Simulation summary

Calculations on Hf at the Σ11 (113)[1-10] symmetric tilt grain boundary in fcc Cu (one solute atom per 0.85 nm²) with DFT-PBEsol (remark: only its sign in r2SCAN was checked against measurements) yield a Rice-Wang strengthening energy per solute atom (positive = strengthening, negative = embrittling), solute in its most stable site on either fracture surface of 0.09 eV.